Cu2FeSnSe4 [I-42m], at 300 K / DFT-r2SCAN / κph ∥ a 6.6 W m⁻¹ K⁻¹ / b-axis lattice thermal conductivity 6.6 W m⁻¹ K⁻¹ / LTC along the c-axis 6.2 W m⁻¹ K⁻¹